An O atom (neighbours Ga at 1.88 Å (which has 4 O), Ga at 2.05 Å (5 O), In at 2.27 Å (6 O), In at 2.44 Å (6 O); 3.56 Å from the defect) at interstitial H (charge -1; as H on metal; nearest metals In at 1.9 Å, In at 2.0 Å, Ga at 2.6 Å, In at 2.9 Å and Ga at 3.4 Å) in indium gallium oxide (amorphous, 1 In per 1 Ga) was studied in LAK ΔSCF on r2SCAN geometries (remark: not checked against measurements; a learned potential made the glass; usually not the lowest form at this charge; includes a lasting rearrangement of the glass; without the cell's charged background, about 0.2 eV higher per unit of positive charge), where its ΔBE(O 1s) relative to the O mean in the defect-free film equals 0.18 eV.